First-principles data

PBE predicts that La2FeAlO6 in R-3, #148 (remark: not the ground state) has a largest spin moment on one atom of 3.785 μB.